Computed values

Compound & Space group & Theory & Heat of formation [eV atom⁻¹] & measured \\
\hline
TmBi2O4Br & P4/mmm & r²SCAN & -2.20 & - \\
Pt2Te3 & R-3m & r2SCAN+D4 & -0.42 & - \\
LaIr2 & Fd-3m & r²SCAN & -0.78 & - \\
NbV3Te8 & P-6m2 & r2SCAN+rVV10 & -0.44 & - \\
zinc-blende gallium phosphide & - & HSE06+D3 & -0.51 & formation enthalpy -24 kcal/mol, or -0.52 eV/atom (298 K) \\
LaYO2 & R-3m & r²SCAN & -3.07 & - \\
Er4Pd3Cu & Pmm2 & r²SCAN & -0.82 & - \\
Sc2Cu2In & P4/mbm & r²SCAN & -0.42 & - \\
TmIn2Sn & P4/mmm & r²SCAN & -0.45 & - \\
SnSi23Se48 & C2 & rev-vdW-DF2 & -0.36 & - \\
CdUO4 & R-3m & r²SCAN & -2.64 & - \\
Ba3SiO5 & I4/mcm & r2SCAN+rVV10 & -3.23 & - \\
CuHg2AlTe4 & I-42m & r²SCAN & -0.31 & - \\
DyFeSi & P4/nmm & r²SCAN & -0.55 & - \\
Li4Co3Mn(PO4)4 & Pm & r2SCAN+U & -2.34 & - \\
La5Ge3N & P6_3/mcm & r2SCAN+rVV10 & -1.09 & - \\
MgZnSn2O6 & R3 & r²SCAN & -2.03 & - \\
Mg(ClO3)2·2H2O & P2_1/c & r2SCAN+rVV10 & -0.88 & - \\
LaCCl & C2/m & r2SCAN+rVV10 & -1.54 & - \\
TlMgF3 & Pm-3m & r2SCAN+rVV10 & -3.10 & - \\
SrPd2Al9 & I41/amd & r²SCAN & -0.43 & - \\
Ba2Rh2Sn & Immm & r²SCAN & -0.45 & - \\
Th3As4 & I-43d & r2SCAN+rVV10 & -1.57 & - \\
PdCu7 & Cmmm & r²SCAN & -0.05 & - \\